Calculated properties

Formula, Method, Remark, Migration activation energy E_m of interstitial(cy) Mg parallel to [11̄0] [eV], Migration activation energy E_m of interstitial(cy) Mg parallel to [116̄] [eV]
Mg diffusion along the Σ19 (331)[1-10] symmetric tilt grain boundary in fcc Al, RPBE, the same calculation in r2SCAN missed its lab check; may depend on the cell's width, 0.77, 0.98